| crystal | symmetry | case | theory | remark | result |
|---|---|---|---|---|---|
| 4H-SiC | P63mc | interstitial iron atom, net spin 2 μB at charge 0 and 1 μB at charge -1 | r2SCAN meta-GGA | from an extrapolated curve; such barriers missed their lab check, and real ones can be far lower | classical barrier for electron capture at charge state 0 (configuration-coordinate diagram) 0.03 eV; classical hole capture barrier at charge -1 from the configuration coordinate diagram 2.48 eV |
| amorphous In-Zn oxide (In:Zn = 1:3) | - | O atom (bonded to 1 In and 3 Zn; 3.83 Å from the defect) at interstitial H (charge -1; as a hydroxyl; nearest metals Zn at 2.2 Å, Zn at 2.4 Å, Zn at 2.4 Å, Zn at 2.4 Å and Zn at 2.4 Å) | r2SCAN meta-GGA | such values missed their lab check; a learned potential made the glass; it may ionize in a larger cell; metals trap two of the electrons, and in HSE06 such forms are almost never as stable as charge +1 | NQCC C_Q for ¹⁷O -1.66 MHz; electric field gradient asymmetry parameter 0.73 |
| (0001) surface of β-Si3N4 bearing 6.0 NH2 and 6.0 NH per square nanometer | - | band of the N-H stretch of weakly hydrogen-bonded NH bonded to two Si (one mode per cell) at the reacting site after the step N-MoF5* + NH3 → N-MoF4(NH2)* + HF (earlier: MoF6 binds at N-H and loses F as HF; one surface proton had also moved), 1.5 nm² cell | rev-vdW-DF2 | such values missed their lab check in r2SCAN+rVV10; the product may have lower forms | ω_harm 3358 cm-1 |
| Pt⁺ + PF3 + 2e⁻ product channel in the electron ionization of gas-phase Pt(PF3) | - | - | B2GP-PLYP-D3(BJ)//ωB97X-D3(BJ) | not checked against measurements; includes a large, rough spin-orbit shift | thermochemical threshold at 0 K 12.01 eV |
| AlP | F-43m | perfect 60° dislocation, Burgers vector 1/2⟨110⟩, line along ⟨110⟩, glide plane (111), core structure: shuffle set, with a fivefold column, dipole array with cores 18 Å apart | r2SCAN meta-GGA | not checked against measurements; depends a little on where the elastic correction puts the line | E_c at r_0 = b, Al/P core average 0.596 eV/Å |
| clean Ir(111) | - | C atom (bonded to 3 H and Ga; C-Ga 1.95 Å; one of 2 alike) of intact adsorbed GaMe3, coverage 0.98 per nm² | r²SCAN ΔSCF on r²SCAN+rVV10 geometries | not checked against measurements; at best metastable, as a reacted form is lower | ΔBE(C 1s) vs. C bonded to 3 H and Ga in GaMe3(g) (adsorbate-free surface work function added) -0.55 eV; initial-state part of the C 1s shift (relative to C bonded to 3 H and Ga in gaseous GaMe3, after adding the adsorbate-free surface's work function) 1.19 eV; final-state (screening) part of the C 1s shift (relative to C bonded to 3 H and Ga in gaseous GaMe3, after adding the adsorbate-free surface's work function) -1.74 eV |
| surface reaction Sc(C2H4)Cl2_ads → ScCl2_ads + C2H4_ads at the Al/Sc-terminated (111) surface of Al3Sc | - | - | optB88-vdW//rev-vdW-DF2 | this method puts whole depositions too far uphill | energy of reaction with all species adsorbed separately -0.06 eV |
| SiCl2I2(ads) → SiClI2(ads) + Cl(ads) on tetragonal MoSi2(110) (Mo/Si termination) | - | - | RPBE//rev-vdW-DF2 | not checked against measurements | energy of reaction with all species adsorbed separately -0.77 eV |
| gas-phase reaction ReCp(CO)2(OH2) → ReCp(CO)(OH2) + CO | - | - | a collision-limit estimate on ωB97M-V//PBE0-D3(BJ) | not checked against measurements | log10 of an upper bound on the high-pressure rate constant in s⁻¹ at 200 °C -8.8; log10 of an upper bound on the high-pressure rate constant in s⁻¹ at 300 °C -4.1; log10 of an upper bound on the high-pressure rate constant in s⁻¹ at 400 °C -0.7 |
| monoclinic Hf0.5Zr0.5O2, space group P21/c, doped with gallium (6.25% of cation sites) and containing 1.56% compensating oxygen vacancies | - | clamped to the polar phase's (111) plane at +2% biaxial strain, in its own lowest orientation, one quasi-random Hf15Zr15Ga2O63 cell | r²SCAN+rVV10 | - | Ga effective coordination number 5.0; d_mean(Ga), bond length 1.985 Å; Hf effective coordination number 6.6; d_mean(Hf), bond length 2.121 Å; Zr effective coordination number 6.6; d_mean(Zr), bond length 2.132 Å |
| TiN(001)–amorphous ZrO2–TiN(001) junction with O added at an areal density of 5.2 nm⁻² | - | Zr atom (bonded to 7 O at 2.07 to 2.32 Å; 3.7 Å into the amorphous ZrO2 from the electrode's outer plane) in a stack | r²SCAN ΔSCF | atoms' shifts narrowly missed their lab check; one small model of the interface; the oxide's binding energies are probably too high | shift in Zr 3d core-electron binding energy (CEBE) on going from ZrF4 gas (vacuum-level zero) to the solid (Fermi-level zero) -9.17 eV |
| amorphous SiO2 of low density | - | one N2 molecule, at one cell's bottleneck, in a ring of 8 Si and 8 O atoms, centred 2.76 Å from the nearest atom of the undisturbed glass, closest contact N to O 2.84 Å | r²SCAN on r²SCAN+rVV10 geometries | not checked against measurements; the glass is a bond-switching model; one of the path's saddles is unconfirmed, so the barrier may be too low; the top is approximate, as no saddle converged | percolation barrier for permeation through the glass, measured from the free gas 0.10 eV; E_a for diffusion (highest transition state on the easiest route through the glass vs. the most stable site) 0.20 eV |
| Cu2Sb | P4/nmm | (111) top surface, current along [1-10], single crystal with fully diffuse surfaces | r²SCAN + a Boltzmann size-effect model | not checked against measurements; its bulk resistivity comes from a calculation that missed its lab check | resistivity at 295 K for a film thickness of 5 nm 18.3 μΩ-cm; resistivity at 295 K for a film thickness of 10 nm 13.5 μΩ-cm; resistivity at 295 K for a film thickness of 20 nm 11.0 μΩ-cm |
| HfF3⁺ + NH2⁻ channel in the electron-impact ion-pair dissociation of gas-phase HfF3(NH2) | - | - | r²SCAN-D4//ωB97X-D3(BJ) | not checked against measurements | thermochemical threshold at 0 K 11.97 eV |
| O/TiN(111) (1 ML in bulk-continuation N sites, 1/3 of the O present as OH) | - | Cl atom (bonded to Mo; one of 2 alike) of intact adsorbed MoOCl4, coverage 1.08 per nm² | PBEsol ΔSCF on r²SCAN+rVV10 geometries | not checked against measurements; an idealized termination; a bond of the surface opens; a charge-transfer final state, so the main line may lie higher | ΔBE(Cl 2p3/2) vs. Cl bonded to Mo in MoOCl4(g) (adsorbate-free surface work function Φ added) -4.09 eV |
| wurtzite AlN with Y on 8.33% of the cation sites | - | stress-free, one quasi-random Al44Y4N48 cell | r2SCAN meta-GGA | the same calculation in r2SCAN+rVV10 missed its lab check | ε_∞,⊥ 4.44; high-frequency relative permittivity ε_∞ along c 4.61 |
| the aqueous cleavage of the Si-Ge bond of SiH2(OH)-Ge(SiH3)3 (a cluster model of SiGe) by HF2⁻ | - | 3 further explicit waters, etchant at 1 mol/L, associative path | PBE0-D3(BJ)/SMD//B3LYP-D4 | this method missed its lab check; the change with temperature is unreliable; rough, as its top isn't a saddle; ωB97M-V's barriers for Ge and SiGe are far above those from measured etch rates | per-bond log10 TST rate (rate in s⁻¹) for 1 M etchant at T = 80 °C 1.5 |
| Ru(CH2CHCHCH2)(PhEt) adsorbed on Ru(0001) precovered with 10.1 H per nm² | - | 1.59 nm² cell, PhEt: ethylbenzene | rev-vdW-DF2 | the search may have missed a lower arrangement of the layer | Bader net charge Q_ads -0.28 e; work function change upon adsorption, ΔΦ -1.12 eV; highest unscaled harmonic adsorbate frequency ω_max 3115 cm-1 |
| aqueous cleavage of the Si-H bond of Si(SiH3)3-H (a cluster model of silicon) by acid hydrolysis with H3O⁺ | - | 3 further explicit waters, etchant at 1 mol/L, direct path with no adduct | ωB97M-V/C-PCM//B3LYP-D4 | this method missed its lab check; probably too high, as the hydronium must stay beside the bond | G(reactant complex) − G(separated reactants) at 25 °C 45.3 kJ mol⁻¹; relative Gibbs free energy of the TS for Si–O formation, Si–H cleavage and 3 H transfers at 25 °C (separated reactants = 0) 141.1 kJ mol⁻¹; G(product complex) − G(separated reactants) at 25 °C 7.5 kJ mol⁻¹ |
| SiO2 on the polar faces of 4H-SiC | - | O atom (bonded to 2 Si at 1.62 to 1.63 Å with an angle of 147°; 3.2 Å from the defect's centre; 3.8 Å into the amorphous SiO2 from the interface at the Si face (0001) of 4H-SiC) at a Si dangling bond (backed by three O) (charge 0; spin moment 1 μB; 4.6 Å into the amorphous SiO2 from the interface at the Si face (0001) of 4H-SiC) in a stack | PBEsol ΔSCF on HSE06 geometries | atoms' shifts narrowly missed their lab check; one small model of the interface | O 1s core-level shift in the initial-state approximation, with respect to the same atom in the absence of the defect 0.01 eV; core-hole screening contribution to the O 1s shift with respect to the same atom in the absence of the defect -0.02 eV |
| monoclinic HfO2 | - | silicon-on-hafnium substitution complexed with an interstitial nitrogen atom, charge -1, at a 4-fold site of O, C1 symmetry, local vibrational mode: the highest of 4, mainly a stretch of O-N | r2SCAN meta-GGA | - | mode kinetic energy fraction on O at 1.45 Å from the defect's N 0.48; kinetic energy distribution (KED) fraction for the N atom in the defect 0.43; kinetic energy distribution (KED) fraction for the Si atom in the defect 0.03; mode kinetic energy fraction on O at 1.65 Å from the defect's Si 0.02 |
| anation of aqueous [SbCl5(H2O)] by Cl⁻ to give [SbCl6]⁻ and H2O | - | - | ωB97M-V/SMD//B3LYP-D4 with no outer waters | this method missed its lab check; the method's mean absolute error on like measurements is 8.1 log units | log10 of the complex formation constant at 25 °C 14.4; standard free energy of reaction (ΔG°_r, 25 °C) -82.3 kJ mol⁻¹ |
| clean W(110) | - | phenol adsorbed, 1.13 nm² cell | optB88-vdW//r²SCAN+rVV10 | not checked against measurements | molecular ΔE_ads (negative for binding) -2.39 eV |
| a-InZnO (In:Zn = 5:1) | - | In atom (neighbours O at 2.12, 2.18, 2.22, 2.25 and 2.30 Å; nearest metal Zn at 2.88 Å; 1.95 Å from the defect) with the most spin in its sphere at an O vacancy (charge +1; the missing O was bonded to 1 In and 2 Zn; nearest metals Zn at 1.8 Å, In at 2.0 Å, Zn at 2.3 Å, In at 3.1 Å and In at 3.6 Å) | HSE06 on r²SCAN geometries | a learned potential made the glass; it may ionize in a larger cell; this form is never the stable one in HSE06 | integrated s spin density within the atom's PAW sphere 0.085 electrons; l = 1 projected spin population in the atom's PAW augmentation sphere 0.065 electrons; d-orbital spin population in the atom's PAW sphere 0.011 electrons |